{"formula": "hexagonal ZnSe", "observed": "ZnSe (F-43m): formation enthalpy = -163 kJ/mol", "xc": "r2SCAN meta-GGA", "heat of formation [eV per atom]": -0.8}